Computed values

We ran DFT-r2SCAN on an O atom (bonded to 1 In, 1 Ga and 2 Zn; 3.43 Å from the defect) at an O vacancy holding two H (charge +2; as one H on metal and a hydroxyl; the missing O was bonded to 3 In and 1 Ga; nearest metals In at 2.1 Å, In at 2.2 Å, Ga at 2.3 Å, In at 2.4 Å and Ga at 3.4 Å) in glassy InGaZnO$_{4}$ (remark: such values missed their lab check; a learned potential made the glass) and found that its C_Q (e²qQ/h) of ¹⁷O is -2.59 MHz and its EFG asymmetry parameter η is 0.88.